DFT results

DFT (r2SCAN) run on monoclinic TaZrC (C2/m) finished: calculated band gap = 0.00 eV
r2SCAN+rVV10 run on α-Hg (R-3m), (02-21) surface finished: work function = 4.40 eV; vs expt.: Hg (solid, R-3m): work function 4.49 eV (83 to 234 K, photoelectric threshold)
DFT (r2SCAN) run on Zr2Zn3Al (Pmm2), (110) surface finished: work function = 4.05 eV
DFT (r2SCAN) run on orthorhombic Pt8Sr2As (Amm2) finished: net moment = 0.00 μB/atom
DFT (r2SCAN) run on Zr2Ni3Al5 (R3m) finished: net moment = 0.00 μB/atom
a hydrogen-like model (on r2SCAN+rVV10's band mass) run on orthorhombic CdHg2Te2Se (Cmc21), Na_i (remark: a hydrogen-like estimate) finished: defect's donor level, below the conduction-band bottom = 0.00 eV, defect's deepest level, from the nearer band edge = 0.00 eV
r2SCAN+rVV10 run on tetragonal HfLi4Te4 (I-42m) finished: volume = 30.4 Å³/atom
r2SCAN+rVV10 run on tetragonal SnIn4Se8 (I-4) finished: bulk modulus = 30 GPa
DFT (r2SCAN) run on hexagonal indium manganite (P63/mmc) finished: shear modulus = 70 GPa, Young's modulus = 188 GPa
DFT (r2SCAN) run on trigonal Ni2Fe7(01-13) surface (P-3m1) (remark: on (01−13), next to Fe) finished: barrier to splitting adsorbed CH4 in r2SCAN = 0.98 eV, barrier to splitting gaseous CH4 in r2SCAN = 0.923 eV, transition-state energy for splitting CH4 in r2SCAN = 0.92 eV
DFT (r2SCAN) run on cubic Al2Pd(110) surface (Fm-3m) finished: work function = 4.56 eV
DFT (r2SCAN) run on tetragonal scandium niobate (I41md), no spin finished: volume = 11.9 Å³/atom
DFT (r2SCAN) run on triclinic V3Ca7N9 (P-1) finished: volume = 14.4 Å³/atom
DFT (r2SCAN) run on triclinic Sn8Ge15ReO48(001) surface (P1) (remark: perhaps lowered by a distortion) finished: surface energy = 0.98 J/m2
r2SCAN+rVV10 run on orthorhombic Sc10Ge3Sb3 (Amm2) finished: energy of formation = -0.95 eV/atom
r2SCANh run on rhombohedral TiSc7Au8S16 (R-3m) finished: density = 5.65 g/cm³, energy above competing phases = 28 meV/atom